When the etch step (*Si)2(*SiH)Si(NH2) + HF(g) → (*Si)2SiF(NH2) + *SiH2 (HF breaking the Si-Si dimer bond) on silicon (100)-(2×1) surface whose dimers each carry one NH₂ and one H, with NH₂ always on the same side of the row (1.18 nm² surface cell) is calculated with HSE06-D3(BJ)//r2SCAN+rVV10 with a ωB97M-V cluster correction (remark: not checked against measurements), the E_ads = E(surface + reactant) − E(surface) − E(reactant) is -0.69 eV and the ΔE (separated reactants → product) is -1.63 eV.
When the etch step (*O)SiF3 + CH3F(g) → *OCH3 + SiF4(g) (CH3F breaking the last Si-O back bond; once the site has reacted with 2 HF) on OH-terminated amorphous SiO₂ (4.1 OH nm⁻²) (initial d(Si-F) = 1.56, 1.57, 1.57 Å and d(Si-O) = 1.60 Å at the reacting Si, 1.60 Å bond broken, cell area 1.45 nm²) is calculated with HSE06-D3(BJ)//r2SCAN+rVV10 (remark: not checked against measurements; one patch of a glass that a learned potential made; one site of one small amorphous model; the surface is metastable, as it has a lower form), the E_ads = E(surface + reactant) − E(surface) − E(reactant) is -0.33 eV, the reaction energy from separated reactants to separated products is 0.14 eV, the reaction energy E_rxn (separated reactants to separated products, best of the sites sampled) is -0.07 eV and the relative energy of the adsorbed product state (separated reactants = 0) is -0.16 eV.